First-principles data

LiCa₂CuO₄ [P4/mmm] by vdW-DF2 => formation energy -2.38 eV/atom
BaRhO₆Cl [P312] by RPA@r²SCAN => formation energy -0.63 eV/atom
NiAgCu₅ [R3m] by HSE06 => formation energy 0.12 eV/atom
ZrSn₂S₆ [P3̄m1] by r²SCAN+D3(BJ) => formation energy -1.01 eV/atom
W₃NbS₆Te₂ [Imm2] by r2SCAN (remark: doubtful: it includes the strain energy of another functional's geometry) => formation energy -0.78 eV/atom
Ba2FeH6 [Fm-3m] by RPA@r²SCAN => formation energy -0.51 eV/atom
PtIr₅Al₆ [Cmmm] by PBEsol => formation energy -0.93 eV/atom
Ba4CaO5 [I4/m] by rSCAN => formation energy -2.83 eV/atom